First-principles data

BiNaSSe [R3m] by mTASK (remark: doubtful) -> orientationally averaged effective hole mass (harmonic average) 1.043 m0
K4Be4AsP3 [Imm2] by SOGGA11 -> orientationally averaged effective hole mass (harmonic average) 0.392 m0